DFT results

DFT (PBEsol) run on AlBNAs (Cm), under -1.5% of biaxial strain in the (10-10) plane (on the ordered crystal's own axes) finished: a-axis length = 5.667 Å, unit cell dimension b = 3.200 Å, unit-cell edge length c = 5.675 Å
DFT (PBEsol) run on Al₂AsSb(112̄0) (R3m), slab thickness = 14.6 Å (remark: doubtful: it includes the strain energy of another functional's geometry) finished: surface energy per unit area = 0.63 J m-2
DFT-LDA run on Co-Pd-Ni compound CoPd₃Ni₂ (C2/m), (100) face, slab thickness = 12.8 Å finished: surface energy per unit area = 1.86 J m-2
GW (G0W0@PBE) run on Zn2SeS (P-4m2) finished: calculated bandgap = 2.62 eV
DFT (PBE) run on M-type LuTaO4 (C2/c), (010) surface, 10.9 Å film finished: average nearest-neighbor distance = 1.930 Å, slab thickness d between the centres of the outermost atoms = 10.11 Å, minimum interatomic distance = 1.859 Å
DFT (PBEsol) run on palladium silicide (P31m) finished: a-axis length = 6.455 Å, unit-cell edge length c = 3.464 Å
PBE+D3 run on 2H-gallium(III) arsenide(101̄0), slab thickness = 10.6 Å finished: electron affinity = 4.08 eV [experimental value: GaAs (cubic, F-43m): electron affinity = 4.07 eV]
DFT (PBE) run on HfZrSi₂ (hafnium zirconium silicide) (P2₁/m), (010) face, slab thickness = 7.6 Å finished: average nearest-neighbor distance = 2.553 Å, slab thickness d between the centres of the outermost atoms = 5.834 Å, minimum interatomic distance = 2.417 Å
DFT-LDA run on CsCl-type TiRu(110), slab thickness = 12.9 Å finished: work function = 4.72 eV
AM05 run on titania(001) (Pnma), slab thickness = 9.0 Å finished: calculated minimum direct band gap = 2.624 eV [experimental value: bulk TiO2 (anatase, I41/amd): smallest direct gap = 3.5 eV]
AM05 run on In₃AlGa₂N₆ (indium aluminum gallium nitride) (P31m) (remark: doubtful: it includes the strain energy of another functional's geometry) finished: formation energy per atom = -0.40 eV per atom
DFT (PBEsol) run on InGaSbP (I2₁2₁2₁) finished: volume per atom = 26.6 A^3/atom